At the rSCAN level, the point defect V_{Sc}× (site 4 of 4) in Sc₄InGaN₆ [Pmm2, no. 25] (24-atom supercell, referenced to the pure elements) (remark: doubtful: it includes the strain energy of another functional's geometry) shows an energy of formation of 10.14 eV.
At the r²SCAN+D3(BJ) level, the point defect I_{Br}× in Ga₂Te₂BrI [Cm, no. 8] (36-atom supercell, referenced to the pure elements) shows an energy of formation of 0.40 eV.
At the r2SCAN level, the point defect Sn_{Ca}× in Ca₃CoIn₃Sn₂ [P6̄2m, no. 189] (27-atom supercell, referenced to the pure elements) shows an energy of formation of 1.24 eV.
At the MACE-MPA-0 (machine-learned potential) level, the point defect V_{As}× in LaCu₄AsP₂ [P4/nmm, no. 129] (32-atom supercell, referenced to the pure elements) (remark: doubtful) shows an energy of formation of 1.64 eV.
At the LDA level, a neutral In vacancy in SrIn2N2 [P63/mmc] (40-atom cell, from the pure elements) (remark: doubtful: it includes the strain energy of another functional's geometry) shows an energy of formation of 4.49 eV.
According to PET-OMat-S (machine-learned potential), a neutral Ca vacancy (next to 12 Al, 1 Ca and 3 La) in Ca3LaAl8 [R3m] (48-atom cell, from the pure elements) has an energy of formation of 1.89 eV.
According to vdW-DF-C09, the point defect V_{Mg}× in Mg₆GaO₈ [Fm3̄m, no. 225] (30-atom supercell, referenced to the pure elements) (remark: doubtful: it includes the strain energy of another functional's geometry) has an energy of formation of 9.23 eV.
According to r2SCAN, a neutral B interstitial in Ba7Bi3O2 [I4/mmm] (24-atom cell, from the pure elements) has an energy of formation of 1.90 eV.
According to optB88-vdW, a neutral La vacancy in LaRh4Ge2 [P42/mnm] (28-atom cell, from the pure elements) (remark: doubtful: it includes the strain energy of another functional's geometry) has an energy of formation of 3.25 eV.
According to r²SCAN+D3(BJ), the point defect Auᵢ× in AuSe₆Br₂ [P1̄, no. 2] (27-atom supercell, referenced to the pure elements) has an energy of formation of 0.74 eV.
At the rVV10 level, the point defect V_{S}× (next to 2 Pt and 1 Ti) in TiSnPtS₆ [Cm, no. 8] (27-atom supercell, referenced to the pure elements) shows an energy of formation of 1.69 eV.
At the r2SCAN level, a neutral Sn vacancy (site 1 of 3) in Sn3Ge3Si8 [R3m] (42-atom cell, from the pure elements) (remark: doubtful: a label or description may not fit the structure that was computed) shows an energy of formation of 2.08 eV.